Rh₂ZnGa (space group Fm3̄m)
functional: DFT-r2SCAN
plasma frequency ω_p: 6.09 eV
√⟨v_F²⟩: 8.34 ×10⁵ m/s
ρλ: 11.7 ×10⁻¹⁶ Ω m²

Cs₃Na₂VF₉ (space group C2/m)
functional: r2SCAN+U shifted to the HSE06 gap
direct absorption onset at α = 1 μm⁻¹: 4.13 eV
calculated onset–gap separation (E_onset − E_gap): 0.76 eV
direct absorption onset at α = 10 μm⁻¹: 6.39 eV
optical absorption coefficient for vertical transitions at a wavelength of 589 nm: 0.00 per μm
limiting efficiency of a 0.5-micrometre-thick solar cell based on the direct absorption spectrum: 0.1 %